Computed values

compound; space group; system; functional; remark; result
Fe1 O4 S1; C2/c, no. 15; at the lattice parameters of CuSO4; GGA-PBEsol; doubtful: the gap is so narrow that the bands may be crossed or inverted; computed band-gap energy 0.02 eV
BaSnBi2; Cmcm; -; r²SCAN; -; longest center-to-vertex distance in the Ba coordination polyhedron 4.353 Å